Calculated properties

Co₂ZnC (R3̄m)
functional: r2SCAN
field gradient Vzz (Co): -0.20 ×10²¹ V/m²
field gradient's asymmetry (Co): 0.00
quadrupole coupling size (Co): 2.06 MHz
highest NQR line (Co): 0.440 MHz
field gradient Vzz (Zn): -7.90 ×10²¹ V/m²
field gradient's asymmetry (Zn): 0.00

Mn2ZnAl (P4/mmm)
functional: r2SCAN
field gradient Vzz (Mn): 3.41 ×10²¹ V/m²
field gradient's asymmetry (Mn): 0.12
quadrupole coupling size (Mn): 27.2 MHz
highest NQR line (Mn): 8.14 MHz
field gradient Vzz (Zn): -3.57 ×10²¹ V/m²
field gradient's asymmetry (Zn): 0.00